DFT results

Compound	Symmetry	Case	Method	Remark	Result
CuBi$_{2}$(101)	I4/mcm, No. 140	11.0 Å film	DFT-PBEsol	-	mean NN distance 2.729 Å; vertical distance between the film's topmost and bottommost nuclei 9.190 Å; minimum atomic pair distance r$_{min}$ 2.578 Å
TaWN$_{2}$(11$\bar{2}$0)	P3m1, No. 156	9.1 Å film	DFT (LDA)	-	density of electronic states g(E) within roughly 0.2 eV on either side of the Fermi level 0.429 states/eV per atom
tungsten	-	film, in (001) orientation,, about 14 Å thick	DFT (r2SCAN)	-	work function φ 4.1 eV
BiSbSe$_{3}$	R3m, No. 160	nanosheet, 3 layers	PBE+D3(BJ)	doubtful	EA 5.0 eV
ordered CdSe$_{0.5}$Te$_{0.5}$	R3m, No. 160	antimony-for-tellurium substitution (SbTe), 1 in 7	PET-OMAD-S+D3(BJ) (machine-learned potential)	-	substitutional energy 1.5 eV
In$_{2}$GaP$_{2}$As	Imm2, No. 44	neutral arsenic interstitial (As$_\text{i}$), 30-atom cell	DFT (LDA)	-	largest host-atom relaxation distance 1.308 Å
ordered GeS$_{0.5}$Se$_{0.5}$	Cm, No. 8	neutral sulfur antisite on the selenium site (SSe), 36-atom cell	DFT-PBEsol	-	mean radial shift ⟨Δr⟩ of the defect's first neighbours (negative if inward) -0.046 Å; largest host-atom relaxation distance 0.098 Å
ordered Ga$_{0.25}$Al$_{0.75}$P$_{0.25}$Sb$_{0.75}$	Amm2, No. 38	-	rSCAN	-	calculated band gap 0.5 eV